First-principles data

With DFT (LDA), we obtain for defective BaTiO3 in the perovskite structure with 1 Ba vacancy and 2 Ti-site Ta per 8 f.u. (most stable configuration found, fully relaxed, monoclinic Cm, pseudocubic a ≤ b ≤ c) (remark: the same calculation in r2SCAN+rVV10 missed its lab check; the cell is polar, so this may be a frozen ferroelectric's response) a proportion of the ionic dielectric response along a arising from the soft phonon of 0.26 and a fraction of the b-axis ionic permittivity due to the soft mode of 0.26.

Calculations on Ruddlesden-Popper Sr3Ti2O7 with 2 Ca for Sr in 2 formula units (lowest arrangement found, stress-free, space group Cc, the ideal Ruddlesden-Popper cell's axes a ≤ b) with r²SCAN+rVV10 (remark: this method missed its lab check; the cell is polar, so this may be a frozen ferroelectric's response) yield a proportion of the ionic dielectric response along a arising from the soft phonon of 0.18 and a fraction of the b-axis ionic permittivity due to the soft mode of 0.18.

Calculations on RP Sr3Ti2O7 ((001) film clamped to the lattice of SrRuO3, space group I4/mmm, the ideal Ruddlesden-Popper cell's axes a ≤ b) with DFT (LDA) (remark: the same calculation in r2SCAN+rVV10 missed its lab check; r2SCAN+rVV10 missed a lab check of how strain shifts anatase's soft mode) yield a proportion of the ionic dielectric response along a arising from the soft phonon of 0.46 and a fraction of the b-axis ionic permittivity due to the soft mode of 0.46.

Calculations on rocksalt MgO with 2 Mg replaced by Be in a supercell of 16 formula units (one quasi-random atomic arrangement, (001) film strained +2% along both in-plane directions, symmetry P1, pseudo-cubic axes ordered a ≤ b) with DFT (LDA) (remark: the same calculation in r2SCAN+rVV10 missed its lab check; r2SCAN+rVV10 missed a lab check of how strain shifts anatase's soft mode) yield a proportion of the ionic dielectric response along a arising from the soft phonon of 0.20.

Calculations on the anatase phase of TiO2 ((112) thin film, 0% in-plane biaxial strain, I41/amd, ideal anatase cell setting with a ≤ b) with r²SCAN+rVV10 (remark: this method missed its lab check; r2SCAN+rVV10 missed a lab check of how strain shifts anatase's soft mode) yield a proportion of the ionic dielectric response along a arising from the soft phonon of 0.82 and a fraction of the b-axis ionic permittivity due to the soft mode of 0.82.